DFT results

Q: What does PBEsol give for Nb on In's site in zinc-blende InP in F-43m (neutral, 2 unpaired electrons) (remark: from a small supercell, whose images affect the defect strongly)?
A: The distance from Nb to P (the 4 nearest P) is 2.44 Å and the stretching force constant between Nb and P (the 4 nearest P) is 7.9 eV/Å².